We ran HSE06+D3 on ordered ZnTe0.25Se0.75 (#215) and found that its theoretical least direct gap is 2.17 eV, its theoretical band gap with spin-orbit coupling is 1.97 eV, its density is 5.54 g/cm³ and its energy above competing phases is 19 meV/atom. We ran r2SCAN meta-GGA on the (100) surface plane of ScHf3N4 (#65) and found that its surface energy is 1.6 J/m². When Ag2MnF6 (#164) is calculated with r2SCAN meta-GGA, the volume is 12 Å³ per atom. We ran NEVPT2 on CsZnPO4 (#33) and found that its energy of Co²⁺'s ⁴T1(F) band is 0.886 eV and its energy of Co²⁺'s ⁴T1(P) band is 2.50 eV. When Sr2Si5N8 (Pmn21) is calculated with a search for surface states (r2SCAN), the theoretical reach of empty surface states into the gap is 0.94 eV, the theoretical reach of filled surface states into the gap is 0.13 eV and the theoretical part of the gap that surface states fill is 1.07 eV. When a neutral Mg vacancy in Mg6Pt (Cmcm) (Mg-rich) is calculated with r2SCAN meta-GGA, the formation energy is 1.0 eV. We ran r2SCAN+rVV10 on ZrGeTe3 (#12) and found that its magnetic moment is 0.0 μB per atom. When sodium in an interstitial position in ordered Hf0.5Ti0.5O2 (#2) is calculated with r2SCAN, against HSE06's band edges, the defect's donor level, below the conduction-band bottom is 0.92 eV and the defect's deepest level, from the nearer band edge is 0.92 eV. We ran r2SCAN+rVV10 on Ga2ZrCl6 (#14) and found that its theoretical band gap is 2.8 eV. When Sr2Al2SiO7 (#4) is calculated with r2SCAN meta-GGA, the magnetic moment is 0.0 μB per atom. When InGa24Al7N32 (P1) is calculated with r2SCANh, the volume is 11 Å³ per atom. When Ti4Rh4InSb3 (#215) is calculated with r2SCAN meta-GGA, the magnetic moment is 0.2 μB per atom. When Zr4SiC3 (#194) is calculated with r2SCAN meta-GGA, the density is 6.06 g/cm³, the energy above competing phases is 54 meV/atom, the cohesive energy is 7.22 eV/atom and the states at Fermi level is 0.24 per eV per atom. We ran r2SCAN+rVV10 on the (110) surface plane of In2BiSb (#122) and found that its surface energy is 0.5 J/m². We ran r2SCAN meta-GGA on spinel ZnGa2O4 (Fd-3m) and found that its theoretical band gap is 3.2 eV. We ran r2SCAN meta-GGA on Zr2CdN (#63) and found that its magnetic moment is 0.0 μB per atom. When WCu63 (#225) is calculated with r2SCAN meta-GGA, the volume is 12 Å³ per atom. When CaCu4Al8 (I4/mmm) is calculated with r2SCAN+rVV10, the density is 4.34 g/cm³, the energy above competing phases is -7 meV/atom, the cohesive energy is 4.03 eV/atom and the states at Fermi level is 0.20 per eV per atom. When SbSe2 (#12) is calculated with the study of doping limits (r2SCAN+rVV10, against HSE06's band edges), the n-type doping limit below the conduction-band bottom is 0.51 eV and the p-type doping limit above the valence-band top is -0.39 eV. When CaCu2Al5 (Immm) is calculated with r2SCAN meta-GGA, the magnetic moment is 0.0 μB per atom. When Ge2Se3 (R-3m) is calculated with optB86b-vdW, the barrier to sliding is 3.18 meV/Å². When Ca6Bi3O2 (#139) is calculated with r2SCAN+rVV10, the elongation of the equilibrium shape is 1, the flatness of the equilibrium shape is 1.41, the share of the equilibrium shape on its main form of face is 39 %, the mean surface energy of the equilibrium shape is 0.656 J/m², the formation energy of a 5 nm particle is -1.663 eV per atom and the sphericity of the equilibrium shape is 0.89. When In3Se4 (#166) is calculated with r2SCAN+rVV10, the magnetic moment is 0.0 μB per atom. When a neutral calcium-site vacancy in KCaBr3 (#62) is calculated with r2SCAN+rVV10, the change of the net moment by a vacancy is 0.00 μB.